Within r2SCAN meta-GGA, tetragonal Yb₄Si₂O₇S₃ (I4₁/amd) is found to have a magnetization M of 0.25 μ_B/atom.
tetragonal Cs₂CuCdBr₆ (I4/mmm) was studied in r2SCAN+U+rVV10, where its mean Bader charge on cesium atoms equals 0.86 e, its mean Bader charge on copper atoms equals 0.82 e, its mean Bader charge on cadmium atoms equals 1.06 e and its mean Bader charge on bromine atoms equals -0.60 e.
Within r2SCAN+rVV10, orthorhombic MnNbTe₅ (Cmcm) is found to have a volume of 27.9 Å³ per atom.
Within r2SCAN+SOC, tetragonal Ag₂SeF₆ (P4₂/mnm) is found to have a spin-splitting energy ΔE (VB) of 0.00 meV, a linear-in-k valence-band spin-splitting parameter of 0.00 eV Å, a conduction-band spin splitting of 0.00 meV and a k-linear conduction-band spin-splitting coefficient of 0.00 eV Å.
Within r2SCAN meta-GGA, trigonal LiBaScF₆ (P3̄1c) is found to have a principal component of the electric field gradient at the lithium site of -0.049 ×10²¹ V/m², an EFG asymmetry parameter η at the Li site of 0.00, a size of the Li NMR quadrupolar coupling C_Q of 0.047 MHz, a highest ν_NQR(Li) of 0.024 MHz, a principal component of the electric field gradient at the barium site of -6.83 ×10²¹ V/m² and an EFG asymmetry parameter η at the Ba site of 0.00.
Within r2SCAN meta-GGA, Li2CePrO2Se2 (P4mm) is found to have an electron density-of-states effective mass of 5.4 m₀, an effective density of states in the conduction band at room temperature of 3.2e+20 cm⁻³, an energy difference from the first conduction band to the next with the same spin of 0.00 eV, a m_dh* of 15 m₀, a hole effective density of states (Nv) at room temperature of 1.5e+21 cm⁻³ and a ΔE to next VB (same spin) of 0.03 eV.
Within r2SCAN meta-GGA, rhombohedral WO₃ (tungsten(VI) oxide) (R3̄c) is found to have a distance between the nearest tungsten and oxygen atoms of 1.90 Å.
tetragonal ZrMnPt₆ (P4/mmm) was studied in r2SCAN meta-GGA, where its Fermi-level DOS projected onto Zr 4d orbitals (per eV per Zr atom) equals 0.23, its Fermi-level DOS projected onto Mn 3d orbitals (per eV per Mn atom) equals 0.21 and its Fermi-level DOS projected onto Pt 5d orbitals (per eV per Pt atom) equals 0.74.